- Sn<sub>3</sub>Nb<sub>2</sub>S<sub>6</sub>Se<sub>4</sub> (Cm, monoclinic): TASK theoretical electronic band gap 0.29 eV
- HgBa<sub>2</sub>Sb<sub>2</sub> (100) surface (Cmc2<sub>1</sub>, orthorhombic), 7.3 Å film: HSEsol theoretical electronic band gap 1.05 eV
- Rh<sub>6</sub>Ta<sub>7</sub> (R-3m, rhombohedral): r²SCAN theoretical electronic band gap 0.00 eV
- La3Pt2NiSn3 (P-62m), (10-10) surface, 13.1 Å film: GGA-PBEsol theoretical electronic band gap 0.00 eV
- Al<sub>6</sub>CuLa<sub>2</sub>Si<sub>4</sub> (10-11) surface (R-3m, rhombohedral), 7.2 Å film: GGA-PBEsol theoretical electronic band gap 0.00 eV
- Ni<sub>3</sub>V, (10-10)-oriented film, about 8 Å thick: HSE theoretical electronic band gap 0.00 eV
- SrPtSb (P-6m2), (11-20) surface, 11.3 Å film: DFT-LDA theoretical electronic band gap 0.00 eV
- sodium tetrahydridoborate (P4<sub>2</sub>/nmc, tetragonal): TPSS theoretical electronic band gap 6.76 eV
- SnAg<sub>5</sub>Au<sub>6</sub> (010) surface (C2/m, monoclinic), 13.1 Å film: EV93 theoretical electronic band gap 0.00 eV
- Ag<sub>2</sub>MgSiS<sub>4</sub> (Fmm2, orthorhombic): B1WC theoretical electronic band gap 2.57 eV
- ZrGe<sub>2</sub>O<sub>6</sub> (P-31m, trigonal): HSEsol theoretical electronic band gap 5.28 eV
- K5RbBr6 (Cm): GGA-PBEsol theoretical electronic band gap 4.19 eV
- Hf3Fe2In (P4/mmm), (110) surface, 12.9 Å film: vdW-DF-cx theoretical electronic band gap 0.00 eV
- Mg2ScZn (P4mm), (110) surface, 17.8 Å film: r²SCAN theoretical electronic band gap 0.00 eV
- ordered Cd<sub>0.6</sub>Hg<sub>0.4</sub>S (Imm2, orthorhombic): HSE theoretical electronic band gap 1.30 eV
- AgYMg<sub>2</sub> (110) surface (F-43m, cubic), 9.9 Å film: HSEsol+SOC theoretical electronic band gap 0.00 eV
- Sn<sub>2</sub>Si<sub>5</sub>C (010) surface (Cm, monoclinic), 5.8 Å film: DFT-LDA theoretical electronic band gap 0.00 eV
- KNa2CrO4 (I-42m), (100) surface, 5.7 Å film: HISS theoretical electronic band gap 3.64 eV
- Ir<sub>5</sub>W<sub>4</sub>Ta (110) surface (P4/mmm, tetragonal), 7.8 Å film: HSE theoretical electronic band gap 0.00 eV
- WTl<sub>2</sub>Cl<sub>4</sub>Br<sub>2</sub> (001) surface (C2/m, monoclinic), 11.4 Å film: HSE (remark: doubtful) theoretical electronic band gap 0.28 eV
- YAsSe (Pnma, orthorhombic): GGA-PBEsol theoretical electronic band gap 0.00 eV
- Pd<sub>2</sub>Co<sub>3</sub>Fe (10-10) surface (P-3m1, trigonal), 6.8 Å film: HSE theoretical electronic band gap 0.00 eV
- hexagonal LaH3O3 (P63/m), (0001) surface, 5.7 Å film: GW (G0W0@PBEsol) (remark: doubtful) theoretical electronic band gap 6.63 eV
- Ca2PtAu (P4/mmm), (110) surface, 7.4 Å film: HSE theoretical electronic band gap 0.00 eV
- InPd<sub>2</sub> (010) surface (Pnma, orthorhombic), 10.4 Å film: HSE theoretical electronic band gap 0.00 eV
- HgGeSe (110) surface (Pmn2<sub>1</sub>, orthorhombic), 9.9 Å film: DFT-LDA theoretical electronic band gap 0.35 eV
- HfTiMoNi, (110) film, about 9 Å thick: HSE theoretical electronic band gap 0.00 eV
- Fe<sub>3</sub>RuTi<sub>4</sub> (110) surface (P4/mmm, tetragonal), 4.2 Å film: r2SCAN+rVV10 theoretical electronic band gap 0.00 eV
- molybdenum hemicarbide (010) surface (Pnnm, orthorhombic), 13.0 Å film: HSE theoretical electronic band gap 0.00 eV; vs measured: bulk Mo2C (phase not stated): band gap = 0 eV (a metal, no gap)
- Al<sub>3</sub>Pd<sub>2</sub>RhHf<sub>3</sub>, (10-10)-oriented film, about 12 Å thick (on the ordered crystal's own axes), with Li for the outermost Pd: HSE theoretical electronic band gap 0.00 eV
- W3Te4 (R-3): GGA-PBEsol theoretical electronic band gap 0.00 eV
- MgW4Ir5 (P4/mmm), (110) surface, 5.9 Å film: HSE theoretical electronic band gap 0.00 eV